Task: estimate the r²SCAN+rVV10 with HSE06 band edges result for the Bi(0001)/LaScO3(001) interface.
Answer: electron barrier height 3.07 eV

Task: estimate the r²SCAN+rVV10 result for Na2S(110) (Fm-3m) covered by Ag(110) (Fm-3m), coincidence cell 3.
Answer: shortest interatomic distance across the interface 2.59 Å and interface dipole 1.27 eV